Calculated properties

Formula & System & Theory & Remark & Bond length Cl-Si [Å] & Bond length Cl-Pt (to the surface) [Å] & Height above the adsorbate-free surface's top heavy atom [Å] \\
\hline
clean Pt(111) & Cl atom (in ClH2Si; bonded to Si, and to Pt of the surface) of the adsorbed product of the step SiH2Cl2 → SiH2Cl* + Cl*, adsorption density 0.94 nm⁻² & r²SCAN+rVV10 & the program warned about the relaxation's electronic state; the product may have lower forms & 2.15 & 2.60 & 2.6 \\